An O atom (bonded to 4 In at 2.15 to 2.23 Å) in amorphous In2O3 (defect-free, quenched sample 6) was studied in LAK on r2SCAN geometries (remark: such values missed their lab check; a learned potential made the glass), where its nuclear quadrupole coupling constant C_Q of ¹⁷O equals 1.18 MHz.
Within r2SCAN on r2SCAN+rVV10 geometries, the reaction Hf-N + H2 → Hf-H + H-N of one molecule with one Hf-N bond in amorphous Hf2Si2O5N2 network (search over bonds of this kind, lowest result) (remark: barely checked against measurements; a learned potential made the glass; probably about 0.2 eV too low, to judge by coupled cluster on molecules; the search is unsure in glasses with a metal; not counting bonds whose product is barely a minimum; the attacked bond doesn't fully break) is found to have a transition-state energy relative to the gas-phase molecule and pristine glass of 0.61 eV.
A freestanding nanowire (growth direction [100], diameter 1.09 nm) of diplatinum silicide in I4/mmm, #139 (Pt16Si8 per period, 24 atoms in total) was studied in r²SCAN, where its fraction of bulk bonds broken in the ideal cut (bond cutoff 2.97 Å) equals 21 % and its fraction of atoms with CN < CN_bulk in the ideal bulk-truncated structure equals 67 %.
Within HSE06, the Si_P defect in zinc-blende gallium monophosphide (charge 0, spin 1/2, about Cs symmetry, nucleus: P with 4 Ga at 2.36 to 2.39 Å, 3.82 Å from the atom with the most spin, mean of 2 alike) (remark: probably depends on the cell's size; sensitive to the k-mesh; the isotropic part lacks core polarization) is found to have a ³¹P principal hyperfine coupling constant (smallest in magnitude) of 3.65 MHz, a ³¹P A-tensor principal component of second-largest magnitude of 4.43 MHz and a largest-magnitude principal value of the ³¹P hyperfine tensor of 68.6 MHz.
Within LAK ΔSCF on r2SCAN geometries, an O atom (neighbours Ga at 2.00 Å (which has 6 O), Ga at 2.01 Å (5 O), In at 2.09 Å (4 O), In at 2.36 Å (6 O)) in amorphous InGaO_x (In/Ga = 1/1) (defect-free quenched configuration #6) (remark: not checked against measurements; a learned potential made the glass) is found to have an O 1s core-level binding energy shift relative to the O average in the defect-free film of -0.03 eV.
As substituting for Si at the coincidence interface of Si-terminated CoSi2(111) with bcc Ta(110) (energetically preferred site, coverage of one solute per 1.22 nm², surface cells matched 5:8, misorientation 24.7°, Ta in-plane strains 0.5% and -1.5%) was studied in r²SCAN (remark: an idealized interface, with no sites tried inside the Ta), where its nearest Co neighbour distance from the As solute equals 2.25 angstrom, its nearest Ta neighbour distance from the As solute equals 2.51 angstrom, its nearest Si neighbour distance from the As solute equals 2.69 angstrom, its atoms-in-molecules (AIM) charge of the As solute atom equals -0.73 e and its Voronoi volume V_V of solute As equals 14.0 Å^3.
Cadmium diffusion via vacancies in copper dialuminide in I4/mcm, #140 (replacing aluminum, with an aluminum-site vacancy as its partner) was studied in RPBE on r2SCAN geometries (remark: not checked against measurements; an upper bound; activation energies built on it missed their lab check), where its E_m along [001] equals 0.93 eV, its upper-bound migration barrier for diffusion in the (110) plane equals 0.97 eV, its upper bound on the 3D migration barrier equals 1.20 eV and its highest saddle-point energy for solute jumps, relative to the most stable solute–vacancy pair equals 0.82 eV.
Within r²SCAN, Y on Hf's site in a stack of amorphous HfO2 between TiN(001) electrodes (2.4 Å from the electrode's outer plane at interface 1, at a site bonded to 1 N + 5 O, 8.6×10¹³ per cm²) (remark: one site in one model) is found to have a Bader electron transfer from the defect to the electrode of -0.33, a nearest-neighbour distance of the Y atom (Y–O) of 2.140 angstrom and a Bader charge of the Y atom of 2.19 e.
Within HISS, the Cu_Si defect in zinc-blende Si0.5Ge0.5 in F-43m, #216 (ordered compound, not a random alloy, M_tot(q = 0) = 1 μB, M_tot(q = -1) = 0 μB) (remark: the spin is unsure; a lower electronic state was found; such values missed their lab check) is found to have a lattice relaxation energy in charge state 0, starting from the relaxed structure of charge state -1 of 0.14 eV, a HR factor, q = 0, starting at the q = -1 geometry of 12, an effective phonon energy ħΩ in charge state 0, along the 0/-1 configuration coordinate of 11 meV, a lattice relaxation energy in charge state -1, starting from the relaxed structure of charge state 0 of 0.23 eV, a HR factor, q = -1, starting at the q = 0 geometry of 17 and an effective phonon energy ħΩ in charge state -1, along the 0/-1 configuration coordinate of 13 meV.
The N_O-S_O associate in beta-gallium sesquioxide in C2/m, #12 (charge 0, spin 1/2, on the O site with 3 Ga at a mean 1.91 Å and the O site with 3 Ga at a mean 1.87 Å, about C1 symmetry, nucleus: Ga with 2 O at 1.82 to 1.84 Å, 1 N at 1.86 Å and 1 S at 2.19 Å, 1.86 Å from the atom with the most spin) was studied in HSE06 (remark: this charge is never the stable one; the isotropic part lacks core polarization), where its principal value of A(⁶⁹Ga) closest to zero equals -126 MHz, its ⁶⁹Ga A-tensor eigenvalue of intermediate magnitude equals -133 MHz and its gallium-69 hyperfine parameter along the principal axis of strongest coupling equals -135 MHz.
Within r2SCAN molecular dynamics, the In primary knock-on atom (PKA) in ordered In0.5Ga0.5As (single 17.2 eV PKA trajectory in CuAu-ordered zinc blende, 144-atom cell, T = 0 K, struck atom bonded to 4 As, kick [-0.52 -0.3 1] at 24° from the nearest bond, line passing 1.1 Å from the As atom 2.4 Å ahead) is found to have a shortest Ga-In interatomic distance in the supercell during the trajectory of 2.40 angstrom and a minimum In–In distance reached in the cell of 2.69 angstrom.
Ta on Zn's site in MgZnSe2 in P-4m2 (an ordered alloy) was studied in r2SCAN+rVV10, where its Q_Bader(Ta), q = +3 equals 1.94 e, its Q_Bader(Ta), q = +2 equals 1.75 e, its Q_Bader(Ta), q = +1 equals 1.51 e, its Q_Bader(Ta), q = 0 equals 1.20 e and its Q_Bader(Ta), q = -1 equals 1.31 e.
Migration of the aluminum vacancy in OsAl in Pm-3m, #221 (diffusion of the material's own atoms) was studied in r²SCAN, where its ground-state relaxation volume equals -0.8 Å^3 and its relaxation volume ΔV_rel at the transition state equals 1.1 Å^3.
One impact of a neutral 25 eV H atom on rearranged form of bare β-Si3N4(0001) (incident along the normal, on a line that passes 1.78 Å from N 0.8 Å below the top and 0.46 Å from Si 1.9 Å below the top, slab at 0 K) was studied in r2SCAN molecular dynamics (remark: not checked against measurements; one trajectory, not a mean), where its residual broken-bond count in the slab equals 0.00.
Within r2SCAN + one-dimensional multiphonon theory with HSE06 coupling, the C_Si-Fe_i associate in c-elemental silicon (spin state with total moment 3 μB for defect charge +1 and 2 μB for defect charge 0, metastable form of the defect at charge 0) (remark: the pair isn't bound at some charges; from an extrapolated curve; other routes probably dominate; such values missed their lab check badly, and real capture can be far faster) is found to have a direct nonradiative multiphonon hole capture cross section at T = 300 K, initial charge state 0 of 7e-21 cm².
The reaction Si(SiH3)4(g) → Si(SiH3)3* + SiH3* (dissociative adsorption; Si(SiH3)3 goes to the Ge adatom and SiH3 to the Ge rest atom) at an adatom and the nearest rest atom (bare Ge and bare Ge) on clean Ge(111) 2×2 surface with Ge adatoms (in-plane supercell area 1.66 nm²) was studied in transition-state theory on HSE06-D3(BJ)//r2SCAN+rVV10 (remark: r2SCAN+rVV10 missed its lab check on barriers), where its log10 of the surface reaction rate constant in s⁻¹, starting from the adsorbed state, at 300 °C equals 6.6, its log10 of the surface reaction rate constant in s⁻¹, starting from the adsorbed state, at 400 °C equals 7.3 and its log10 of the surface reaction rate constant in s⁻¹, starting from the adsorbed state, at 500 °C equals 7.9.